r²SCAN run on RuIr2Si2 (11-20) (space group P-3m1, #164), 11.9 Å slab finished: E_surf = 2.3 J/m^2
PBEsol+SOC run on MnNi3Ga2 (space group P-3m1), (10-10) surface, 3.5 Å film finished: E_surf = 2.0 J/m^2
MS1 run on Cd5S2SeTe2 (space group Cm), (010) surface, 8.7 Å film (remark: doubtful: it includes the strain energy of another functional's geometry) finished: E_surf = 0.3 J/m^2
BEEF-vdW run on SrNiH6 (space group R-3m), (11-20) surface, 4.7 Å film (remark: doubtful: it includes the strain energy of another functional's geometry) finished: E_surf = 0.5 J/m^2
PBEsol run on TaSe4 (110) (space group P4/mcc, #124), 12.5 Å slab finished: E_surf = 0.2 J/m^2
HISS run on D022 MoNi3 (100), 3.5 Å slab (remark: doubtful: it includes the strain energy of another functional's geometry) finished: E_surf = 2.8 J/m^2
r2SCAN+rVV10 run on Cd2ZnSe3 (11-20) (space group P3m1, #156), 10.5 Å slab finished: E_surf = 0.5 J/m^2
PET-MAD-S 1.6 (machine-learned potential) run on PbVO3Cl (001) (space group Pnma, #62), 3.6 Å slab finished: E_surf = 0.3 J/m^2
r²SCAN run on Mg8PdAu2 (001) (space group Immm, #71), 12.5 Å slab finished: E_surf = 1.0 J/m^2
PBEsol run on MgLa2O4 (space group Cmce), (110) surface, 10.0 Å film finished: E_surf = 1.3 J/m^2
PBEsol run on Cu2Al (001) (space group I41/amd, #141), 16.7 Å slab finished: E_surf = 1.6 J/m^2
PBEsol run on PdZrAs2 (100) (space group P4/nmm, #129), 9.7 Å slab finished: E_surf = 1.4 J/m^2
HSE12s run on In4Bi (001) (space group C2/m, #12), 5.5 Å slab (remark: doubtful: it includes the strain energy of another functional's geometry) finished: E_surf = 0.3 J/m^2
LDA (VWN) run on HfAgZn (110) (space group I4mm, #107), 10.8 Å slab (remark: doubtful: it includes the strain energy of another functional's geometry) finished: E_surf = 1.6 J/m^2
EAM (force field) run on Co2PtNi4 (100) (space group Imm2, #44), 6.3 Å slab finished: E_surf = 2.3 J/m^2
HSE06 run on RhPt2B (100) (space group Pmmn, #59), 8.3 Å slab (remark: doubtful: it includes the strain energy of another functional's geometry) finished: E_surf = 2.0 J/m^2
PBEsol run on ScTaGa (100) (space group P4/nmm, #129), 9.7 Å slab finished: E_surf = 2.1 J/m^2
PET-MAD-S 1.6 (machine-learned potential) run on ZrSSe (space group Pnma), (010) surface, 3.8 Å film finished: E_surf = 0.5 J/m^2
PBEsol run on InAl3As3Sb (space group Cm), (010) surface, 10.4 Å film finished: E_surf = 0.7 J/m^2
AM05 run on SrNiCu2Ga4 (space group R-3m), (10-10) surface, 3.6 Å film (remark: doubtful: it includes the strain energy of another functional's geometry) finished: E_surf = 1.3 J/m^2
HSE06 run on Na2ZrTeO6 (11-20) (space group R-3, #148), 8.3 Å slab finished: E_surf = 1.4 J/m^2
GAM run on Cu2GeS2Se (space group Imm2), (010) surface, 16.8 Å film (remark: doubtful: it includes the strain energy of another functional's geometry) finished: E_surf = 0.3 J/m^2
PET-OMat-S (machine-learned potential) run on TiSiGe (010) (space group Fdd2, #43), 8.6 Å slab finished: E_surf = 1.5 J/m^2
PBEsol run on V2MoSi (110) (space group Ama2, #40), 7.7 Å slab finished: E_surf = 3.0 J/m^2
LDA run on Cs2MgBr4 (100) (space group I4/mmm, #139), 13.4 Å slab finished: E_surf = 0.2 J/m^2
PBEsol run on LaRuNiAs2 (100) (space group P4/nmm, #129), 8.5 Å slab finished: E_surf = 1.4 J/m^2
r²SCAN run on Hf4PdCu (110) (space group P4/mmm, #123), 11.2 Å slab finished: E_surf = 2.0 J/m^2
r²SCAN run on TlPO3 (001) (space group P21/c, #14), 6.0 Å slab finished: E_surf = 0.2 J/m^2
SevenNet-0 (machine-learned potential) run on FePd6Au5 (010) (space group Cmmm, #65), 6.0 Å slab finished: E_surf = 1.2 J/m^2
PBEsol run on BaPd2SnSb (space group P21/m), (010) surface, 7.0 Å film finished: E_surf = 0.9 J/m^2
PET-OMat-S (machine-learned potential) run on Y3Ge2Si2 (001) (space group C2/m, #12), 20.0 Å slab finished: E_surf = 0.9 J/m^2
PET-OMAD-S (machine-learned potential) run on BaCaZn2Ge2 (11-20) (space group P-3m1, #164), 6.5 Å slab finished: E_surf = 0.9 J/m^2